Calculated properties

HSE run on tetragonal Ti3WAl2 [P4/mmm, no. 123], Ti_W×, periodic cell with 24 atoms finished: density of states within about 0.4 eV of the Fermi energy = 0.510 states/eV per atom
r²SCAN run on tetragonal PtPd9Ag2 [P4/mmm, no. 123] finished: density of states within about 0.4 eV of the Fermi energy = 1.263 states/eV per atom
DFT-LDA run on CaYPd8B2 [P-31m], neutral Y-on-Pd antisite (13-fold site), 36-atom cell finished: density of states within about 0.4 eV of the Fermi energy = 0.362 states/eV per atom
LAK run on Si2C [P2/m], neutral C vacancy (next to 1 C), 24-atom cell finished: density of states within about 0.4 eV of the Fermi energy = 0.163 states/eV per atom
GAM run on NiCuGa4 [Fmmm], Li substituting for Ni, 1 in 4 finished: density of states within about 0.4 eV of the Fermi energy = 0.395 states/eV per atom
BEEF-vdW run on Pt2PdAu9 [P4/mmm] finished: density of states within about 0.4 eV of the Fermi energy = 0.414 states/eV per atom
TM run on tetragonal Nb3Au2 [I4/mmm, no. 139], vanadium atom occupying a Nb lattice site (next to 2 Au and 12 Nb), on 1 of 15 sublattice sites finished: density of states within about 0.4 eV of the Fermi energy = 0.675 states/eV per atom
r²SCAN run on Mg2ZnGa9 [P4/mmm], Cd substituting for Mg, 1 in 4 finished: density of states within about 0.4 eV of the Fermi energy = 0.334 states/eV per atom
GGA-PBEsol run on orthorhombic ZrMoSi [Pnma, no. 62], Au_Mo, 12.5% Au doping finished: density of states within about 0.4 eV of the Fermi energy = 0.488 states/eV per atom
HSE run on β-W-type Nb3In, Bi_Nb, on 1 of 24 sublattice sites finished: density of states within about 0.4 eV of the Fermi energy = 0.768 states/eV per atom
HSE run on tetragonal ScTiCu4Al2 [I41/amd, no. 141] finished: density of states within about 0.4 eV of the Fermi energy = 0.229 states/eV per atom
r²SCAN+SOC run on Mg3La3Au2In [P31m] finished: density of states within about 0.4 eV of the Fermi energy = 0.681 states/eV per atom
vdW-DF2 run on tetragonal WRuNi2 [I-4m2, no. 119] finished: density of states within about 0.4 eV of the Fermi energy = 0.953 states/eV per atom
LDA (VWN) run on orthorhombic Mg2LaPd [Cmcm, no. 63] finished: density of states within about 0.4 eV of the Fermi energy = 0.610 states/eV per atom
rev-vdW-DF2 run on monoclinic Zr2TiSe6 [C2/m, no. 12] finished: density of states within about 0.4 eV of the Fermi energy = 0.251 states/eV per atom
GGA-PBEsol run on MgNi2O4 [C2/m], neutral F interstitial, 28-atom cell finished: density of states within about 0.4 eV of the Fermi energy = 0.369 states/eV per atom, spin polarisation near the Fermi level = 32.22 %, total spin magnetic moment of the cell = 6.898 Bohr magnetons, largest local spin magnetic moment μ_spin = 0.805 Bohr magnetons